Computed values

Ru3Al2B2 [Cmmm] | r²SCAN | centre of the filled Ru d states -3.38 eV
half-Heusler TaRuSb | r²SCAN | centre of the filled Ru d states -2.46 eV